Simulation summary

With the study of doping limits (r²SCAN+rVV10, against HSE06's band edges), we obtain for Cd4S2SeTe (space group I-42m, tetragonal) an n-type doping limit below the CBM of -0.75 eV and a p-type doping limit above the VBM of -0.05 eV.

With the study of doping limits (r²SCAN, against HSE06's band edges), we obtain for CdGaPS (space group R3m, rhombohedral) an n-type doping limit below the CBM of -0.09 eV, a p-type doping limit above the VBM of 0.45 eV and a max(n-type doping limit below CBM, p-type doping limit above VBM) of 0.45 eV.

Calculations on BCuHg2S4 (space group I-4, tetragonal) with the study of doping limits (r²SCAN, against HSE06's band edges) yield an n-type doping limit below the CBM of 0.46 eV, a p-type doping limit above the VBM of 0.12 eV and a max(n-type doping limit below CBM, p-type doping limit above VBM) of 0.46 eV.

Calculations on chalcopyrite ZnSnP2 (space group I-42d) with the study of doping limits (r²SCAN+rVV10, against HSE06's band edges) yield an n-type doping limit below the CBM of 0.29 eV, a p-type doping limit above the VBM of -0.02 eV and a lower of the n-type and p-type doping limits of -0.02 eV.

With the study of doping limits (r²SCAN+rVV10, against HSE06's band edges), we obtain for chalcopyrite AgGaTe2 an n-type doping limit below the CBM of 0.53 eV and a p-type doping limit above the VBM of -0.29 eV.

Calculations on Ag2S4SnZn (space group Pc, monoclinic) with the study of doping limits (r²SCAN, against HSE06's band edges) yield an n-type doping limit below the CBM of 0.19 eV, a p-type doping limit above the VBM of 0.22 eV and a max(n-type doping limit below CBM, p-type doping limit above VBM) of 0.22 eV.

Calculations on I7Ta3Te (space group P6_3mc, hexagonal) with the study of doping limits (r²SCAN+rVV10, against HSE06's band edges) yield an n-type doping limit below the CBM of -0.13 eV and a p-type doping limit above the VBM of -0.06 eV.

Calculations on Zn3WN4 (space group Pmn21) with the study of doping limits (r²SCAN, against HSE06's band edges) yield an n-type doping limit below the CBM of 0.49 eV, a p-type doping limit above the VBM of 0.94 eV and a max(n-type doping limit below CBM, p-type doping limit above VBM) of 0.94 eV.